Simulation summary

[HSEsol] cubic CdBa₃S₄ (I4̄3m, #217): total magnetic moment per atom = 0.0 Bohr magnetons per atom
[r²SCAN] orthorhombic AuKTe₂ (Pmmm, #47): total magnetic moment per atom = 0.0 Bohr magnetons per atom